At the r²SCAN+D3(BJ) level, C6BrCl2N3O6 (space group C2) (at 1.5 GPa) (remark: doubtful) shows a conduction-band effective mass of 6.27 m_0.
At the r2SCAN meta-GGA level, monoclinic BaAl4S7 (space group #15) shows a conduction-band effective mass of 0.76 m_0.
According to r2SCAN meta-GGA, orthorhombic LaInHgS3 (space group #63) ([100] axis strained by +1%, remaining dimensions unchanged) has a conduction-band effective mass of 0.56 m_0.
At the TASK level, BaSr2MgP2O (space group I4mm) shows a conduction-band effective mass of 0.38 m_0.
According to DFT (PBEsol), GaAlAs2 (space group Pmc21) (remark: doubtful) has a conduction-band effective mass of 0.09 m_0.
At the DFT (PBEsol) level, tetragonal K2CdH4 (space group #139) shows a conduction-band effective mass of 0.37 m_0.
At the HSE06 hybrid DFT level, monoclinic nickel pyrovanadate (space group #15) (remark: not the ground state) shows a conduction-band effective mass of 1.93 m_0.
According to optB88-vdW, orthorhombic sodium antimonate (space group #63) (uniaxially strained by -2% along [010]) has a conduction-band effective mass of 0.45 m_0.